Computed values

At the r²SCAN-L level, orthorhombic NiSbSe (Pmn21) shows a calculated bandgap of 0.00 eV. According to GGA-PBEsol, triclinic MgHg3Zn2S2Se4 (P1) has a calculated bandgap of 0.20 eV. At the HSE06 hybrid DFT level, rhombohedral strontium iodide (R-3m) shows a calculated bandgap of 4.63 eV. At the HSE12 level, hexagonal iron gallium silicide (Fe3GaSi2) (P6/mmm) shows a calculated bandgap of 0.00 eV. At the evGW@r²SCAN level, monoclinic Cd3SbCl3 (Pm) shows a calculated bandgap of 1.57 eV. At the HSE12+SOC level, trigonal molybdenum tantalum niobium carbide (Mo3Ta2NbC6) (P-3m1) shows a calculated bandgap of 0.00 eV. At the HSE06 hybrid DFT level, orthorhombic hafnium lead oxide (HfPbO4) (Pmmm) (in the HfSnO4 lattice) shows a calculated bandgap of 2.52 eV. At the HSE06 hybrid DFT level, tetragonal Ag2HgGeS4 (I-42m) (biaxial ε_∥ = -3%, (001) plane) shows a calculated bandgap of 1.40 eV. According to r2SCAN meta-GGA, orthorhombic intermetallic AgCuAl2 (Pmmm) has a calculated bandgap of 0.00 eV. At the WC level, tetragonal ordered Ge0.2Si0.8C (I-4m2) shows a calculated bandgap of 1.28 eV. According to r²SCAN0, rhombohedral potassium thallium tin bromide (KTlSn2Br6) (R3) (remark: doubtful: it relaxed to a cell whose proportions differ from the given one's by over 8%) has a calculated bandgap of 4.27 eV. At the AM05+U level, rhombohedral Cu3VSe3Te (R3m) (in the Cu3NbSe3Te lattice) shows a calculated bandgap of 1.00 eV.